Within LDA, Lu-doped tetragonal (P42/nmc) ZrO2 with Lu on 6.25% of cation sites and compensating vacancies on 1.56% of O sites (clamped to the polar phase's (111) plane at +2% biaxial strain, in its own lowest orientation, one quasi-random Zr30Lu2O63 cell) (remark: not checked against measurements) is found to have an average high-frequency dielectric constant ε∞ of 5.46.
Within rev-vdW-DF2, PF2/Rh(111) is found to have a closest P(ads)–Rh(surf) contact of 2.19 Å and a F–P bond length in the adsorbate of 1.60 Å.